- hexagonal LuNiAs (space group P6_3/mmc): SevenNet-0 (machine-learned potential) modulus of rigidity (Hill average) 28.17 GPa, VRH-averaged elastic modulus E 78.40 GPa, elastic modulus C11 180.7 GPa, elastic modulus C12 128.9 GPa, elastic modulus C13 93.03 GPa, elastic modulus C33 129.9 GPa